{"compound": "tetragonal CaAu₂O₄", "space_group": "I4₁/a, tetragonal", "system": "N incorporated on the O sublattice, host decomposition products as atomic reservoirs", "method": "r²SCAN with HSE06 band edges", "energy of formation for net charge +1 with the electron chemical potential at the VBM [eV]": 3.21, "energy of formation for net charge 0 with the electron chemical potential at the VBM [eV]": 3.71, "energy of formation for net charge -1 with the electron chemical potential at the VBM [eV]": 6.27}
{"compound": "Zn2As2O7", "space_group": "C2/c", "system": "As vacancy, site 8f at 0.1 0.0 0.31, in the growth that favours it most", "method": "r²SCAN with HSE06 band edges", "energy of formation for net charge +3 with the electron chemical potential at the VBM [eV]": 2.61, "energy of formation for net charge +2 with the electron chemical potential at the VBM [eV]": 3.14, "energy of formation for net charge +1 with the electron chemical potential at the VBM [eV]": 4.62, "energy of formation for net charge 0 with the electron chemical potential at the VBM [eV]": 6.57, "energy of formation for net charge -1 with the electron chemical potential at the VBM [eV]": 8.12, "energy of formation for net charge -2 with the electron chemical potential at the VBM [eV]": 11.11}
{"compound": "orthorhombic K₂LiInAs₂", "space_group": "Cmce, orthorhombic", "system": "missing K atom, 8e (0.25, 0.18, 0.25), under optimal growth conditions for forming this defect", "method": "r²SCAN+rVV10 with HSE06 band edges", "energy of formation for net charge 0 with the electron chemical potential at the VBM [eV]": 0.92, "energy of formation for net charge -1 with the electron chemical potential at the VBM [eV]": 0.98}
{"compound": "orthorhombic calcium scandium oxide", "space_group": "Cmcm, orthorhombic", "system": "O interstitial, growth conditions most conducive to defect formation", "method": "r²SCAN with HSE06 band edges", "energy of formation for net charge +2 with the electron chemical potential at the VBM [eV]": 1.88, "energy of formation for net charge +1 with the electron chemical potential at the VBM [eV]": 1.90, "energy of formation for net charge 0 with the electron chemical potential at the VBM [eV]": 2.62, "energy of formation for net charge -1 with the electron chemical potential at the VBM [eV]": 6.17, "energy of formation for net charge -2 with the electron chemical potential at the VBM [eV]": 8.43}
{"compound": "monoclinic Sr₂NdTaO₆", "space_group": "P2₁/c, monoclinic", "system": "La incorporated on the Sr sublattice, growth conditions most conducive to defect formation", "method": "r²SCAN with HSE06 band edges", "remark": "further charges may be stable", "energy of formation for net charge +1 with the electron chemical potential at the VBM [eV]": -3.93, "energy of formation for net charge 0 with the electron chemical potential at the VBM [eV]": 0.91}
{"compound": "monoclinic Ag₂CdSiTe₂Se₂", "space_group": "C2, monoclinic", "system": "N incorporated on the Se sublattice, growth conditions most conducive to defect formation", "method": "r²SCAN+rVV10 with HSE06 band edges", "energy of formation for net charge 0 with the electron chemical potential at the VBM [eV]": 3.50, "energy of formation for net charge -1 with the electron chemical potential at the VBM [eV]": 3.63}
{"compound": "monoclinic PtN₂S₂", "space_group": "C2/m, monoclinic", "system": "missing S atom, host decomposition products as atomic reservoirs", "method": "r²SCAN+rVV10 with HSE06 band edges", "energy of formation for net charge +2 with the electron chemical potential at the VBM [eV]": 1.24, "energy of formation for net charge +1 with the electron chemical potential at the VBM [eV]": 1.16, "energy of formation for net charge 0 with the electron chemical potential at the VBM [eV]": 1.82, "energy of formation for net charge -1 with the electron chemical potential at the VBM [eV]": 3.85, "energy of formation for net charge -2 with the electron chemical potential at the VBM [eV]": 6.41}
{"compound": "trigonal potassium tellurate(IV)", "space_group": "P3̄, trigonal", "system": "Te-on-K antisite, 1b (0 0 0.5), allowed μi giving the lowest defect E_form", "method": "r²SCAN with HSE06 band edges", "energy of formation for net charge +3 with the electron chemical potential at the VBM [eV]": -3.19, "energy of formation for net charge +2 with the electron chemical potential at the VBM [eV]": -1.42, "energy of formation for net charge +1 with the electron chemical potential at the VBM [eV]": -0.27, "energy of formation for net charge 0 with the electron chemical potential at the VBM [eV]": 2.30, "energy of formation for net charge -1 with the electron chemical potential at the VBM [eV]": 4.54, "energy of formation for net charge -2 with the electron chemical potential at the VBM [eV]": 8.25}
{"compound": "tetragonal zinc carbodiimide", "space_group": "I4̄2d, tetragonal", "system": "interstitial H, growth conditions most conducive to defect formation", "method": "r²SCAN with HSE06 band edges", "energy of formation for net charge +1 with the electron chemical potential at the VBM [eV]": -0.72, "energy of formation for net charge 0 with the electron chemical potential at the VBM [eV]": 2.36, "energy of formation for net charge -1 with the electron chemical potential at the VBM [eV]": 4.54}
{"compound": "triclinic NaPr(SeO₄)₂", "space_group": "P1̄, triclinic", "system": "missing Pr atom, host decomposition products as atomic reservoirs", "method": "r²SCAN with HSE06 band edges", "energy of formation for net charge +3 with the electron chemical potential at the VBM [eV]": 3.72, "energy of formation for net charge 0 with the electron chemical potential at the VBM [eV]": 5.38, "energy of formation for net charge -1 with the electron chemical potential at the VBM [eV]": 7.00, "energy of formation for net charge -2 with the electron chemical potential at the VBM [eV]": 8.54, "energy of formation for net charge -3 with the electron chemical potential at the VBM [eV]": 11.44}
{"compound": "monoclinic ScSbSe₃", "space_group": "P2₁/m, monoclinic", "system": "Sb-on-Se antisite, 2e (0.4, 0.25, 0.16), under optimal growth conditions for forming this defect", "method": "r²SCAN+rVV10 with HSE06 band edges", "energy of formation for net charge 0 with the electron chemical potential at the VBM [eV]": 1.23, "energy of formation for net charge -1 with the electron chemical potential at the VBM [eV]": 1.26}
{"compound": "tetragonal MgHgSn₂P₄", "space_group": "I4̄, tetragonal", "system": "Al incorporated on the Mg sublattice, growth conditions most conducive to defect formation", "method": "r²SCAN+rVV10 with HSE06 band edges", "energy of formation for net charge +1 with the electron chemical potential at the VBM [eV]": -0.71, "energy of formation for net charge 0 with the electron chemical potential at the VBM [eV]": 0.63}